Calculated properties

At the VASP (HSE06) level, mixed H/OH-terminated Si(111) (H:OH = 2:1) shows an ionisation energy of 4.86 eV and an electron affinity χ of 3.69 eV. According to r2SCAN+rVV10, Tl(BF₄)F₂ (P2₁/c, no. 14) has a calculated density of 5.54 g/cm3, a signed distance to the hull of all other phases (positive above) of -1 meV/atom and an energy of cohesion of 4.29 eV/atom. According to DFT (PBE), MgPtBi (F-43m) has a formation enthalpy of -0.5 eV/atom. According to r2SCAN meta-GGA, CsIr2Ge2 (I4/mmm) has a calculated density of 8.80 g/cm3, a signed distance to the hull of all other phases (positive above) of -47 meV/atom, an energy of cohesion of 4.85 eV/atom and a DOS(E_F) of 0.54 per eV per atom. At the r2SCAN meta-GGA level, PbLaSnF₇ (Cm, no. 8) shows a volume of 16 Å^3/atom. At the r2SCAN meta-GGA level, Ce2Ru2Al (Cmce) shows a volume of 20 Å^3/atom. According to r2SCAN meta-GGA, Sr₂BiGaO₆ (P2₁/c, no. 14) has a calculated density of 7.00 g/cm3, a signed distance to the hull of all other phases (positive above) of 16 meV/atom and an energy of cohesion of 4.77 eV/atom. At the DD-r2SCANH with spin-orbit coupling level, CsRbNiF₆ (F-43m, no. 216) shows a smallest vertical gap relative to the band gap E_g, both from DD-r2SCANH of 0.08 eV. At the r2SCAN meta-GGA level, TbSc2Ni3Sb3 (I-4m2) (remark: 4f moments left out) shows a net spin moment of 0.0 Bohr magnetons per atom. At the DFT (PBE) level, Ba2Rh (Cmcm) shows a calculated density of 5.12 g/cm3, a signed distance to the hull of all other phases (positive above) of 37 meV/atom, an energy of cohesion of 3.27 eV/atom and a DOS(E_F) of 1.35 per eV per atom. According to r2SCAN+rVV10, YCCl (C2/m, no. 12) has an interlayer slip barrier per unit area of 0.98 meV/Å² and an energy barrier for interlayer sliding at the more resistant gap if two exist of 0.98 meV/Å². At the DFT code (r2SCAN) level, WS₂:Nb ([Nb] = 10^20.5 cm⁻³, growth temperature 1100 °C, anion share 0.65) shows a base-10 logarithm of the hole concentration per cm³ of 20.50 and a dopant chemical potential relative to saturation of -0.209 eV.